| Compound | Space group | System | Method | Remark | Result |
|---|---|---|---|---|---|
| Ba2MgReO6 | Fm-3m | - | rSCAN | doubtful | near-Fermi-level density of states (DOS, window half-width ≈ 0.4 eV) 0.306 states/eV per atom; electron spin polarization in an energy window around EF 90.84 % |
| ordered Ta₀.₂₅Nb₀.₇₅N | Fmm2 | B_{N} (next to 4 Nb and 2 Ta), doped with 25% boron | PBEsol | - | near-Fermi-level density of states (DOS, window half-width ≈ 0.4 eV) 0.506 states/eV per atom |
| ordered AuAl₁.₂₅Ga₀.₇₅ | P4̄3m | V_{Ga}⁰, 24 atoms per supercell | PBE | - | near-Fermi-level density of states (DOS, window half-width ≈ 0.4 eV) 0.353 states/eV per atom |
| NbSSe | - | 2D sheet | PBEsol | doubtful | near-Fermi-level density of states (DOS, window half-width ≈ 0.4 eV) 0.651 states/eV per atom |